DFT results

NiGeTe4 [P2/m] was studied in r²SCAN+rVV10, where its states at Fermi level with spin-orbit coupling equals 0.50 per eV per atom.

Ac2GeTe [R-3m] was studied in r²SCAN+rVV10, where its states at Fermi level with spin-orbit coupling equals 0.05 per eV per atom.

Within r2SCAN meta-GGA, ScCoIrSn [F-43m] is found to have a states at Fermi level with spin-orbit coupling of 0.27 per eV per atom.

Within r2SCAN meta-GGA, Yb7Co4InGe12 [P4/m] is found to have a states at Fermi level with spin-orbit coupling of 1.61 per eV per atom.

Within r2SCAN meta-GGA, Ca2PtZn [P2_1/m] is found to have a states at Fermi level with spin-orbit coupling of 0.52 per eV per atom and a cohesive energy with spin-orbit coupling of 3.39 eV/atom.

Bi3Se4 [R-3m] was studied in r²SCAN+rVV10, where its states at Fermi level with spin-orbit coupling equals 0.36 per eV per atom.

Within r²SCAN+U, Tl2FeRhO6 [R3] is found to have a states at Fermi level with spin-orbit coupling of 0.04 per eV per atom.

Ti4PtIn [C2/m] was studied in r2SCAN meta-GGA, where its states at Fermi level with spin-orbit coupling equals 0.66 per eV per atom.

Within r2SCAN meta-GGA, HfNi6Al6 [Immm] is found to have a states at Fermi level with spin-orbit coupling of 0.48 per eV per atom and a cohesive energy with spin-orbit coupling of 4.82 eV/atom.

Within r2SCAN meta-GGA, ThIr2Si2 [P4/nmm] is found to have a states at Fermi level with spin-orbit coupling of 0.53 per eV per atom.

Within r2SCAN meta-GGA, CaAu6Zn6 [Immm] is found to have a states at Fermi level with spin-orbit coupling of 0.26 per eV per atom.

Within r²SCAN+rVV10, AlThI [P-3m1] is found to have a states at Fermi level with spin-orbit coupling of 0.38 per eV per atom.